crystal	system	functional	result
transition state 2 of the aqueous-phase AlCl2(H2O)-AsH2 + H3PO4 reaction (Al–As scission, cluster model of AlAs)	3 further explicit waters, etchant at 1 mol/L, a path on which the metal first binds the new group; at this point: Al-O forms	B3LYP-D4/C-PCM	Al-As distance (bond to the leaving group) 2.630 Å; magnitude of the imaginary frequency 68 cm-1; Al-O distance (forming bond) 2.841 Å; angle between the forming bond and the bond to the leaving group 82 degrees
intermediate 2 for H2O2 oxidation of the Al-As bond of AlCl2(H2O)-AsH2 (AlAs cluster model) in aqueous solution	3 further explicit waters, etchant at 1 mol/L, multistep oxidation; at this point: with the bond whole and a new group other than water on the metal	B3LYP-D4/C-PCM	Al-As distance (bond to the leaving group) 2.743 Å